Calculated properties

GGA-PBEsol predicts that IrCo3GeSi3 (R3) (at 5 GPa) has a lowest optical phonon frequency at Γ (imaginary shown as negative) of 149.1 cm⁻¹.
r²SCAN gives Bi3Pt2 (No. 194) an average DOS within approximately ±0.2 eV of the Fermi level of 0.456 states/eV per atom.